Q: What does r2SCAN+rVV10 give for Pa-3 CuS2(100) on C2/c Ba2ZnO3(001) (remark: this method failed a lab check: work of separation)?
A: The ideal work of separation is 0.73 J m⁻².

Q: What does r2SCAN+rVV10 give for a film of hexagonal Sc5Ge3(10-10) on ilmenite-type CaSnO3(01-12)?
A: The closest atomic contact across the interface is 1.96 angstrom and the interface dipole potential is 0.50 eV.

Q: What does HSE06 + spin-orbit coupling give for the interface of AlAsP (18.75% P) with AlGaAs (56.25% Al), pseudomorphic on GaAs(001)?
A: The CBO (second layer − the first layer) is 0.326 eV, the VBO (first layer − the second layer) is -0.329 eV, the computed E_g(first layer) is 1.959 eV and the computed E_g(second layer) is 1.956 eV.

Q: What does r2SCAN+rVV10 give for a film of tetragonal Ta4N5(001) on cubic Lu2Ti2O7(100) (remark: this method failed a lab check: work of separation)?
A: The ideal work of separation is 1.65 J m⁻².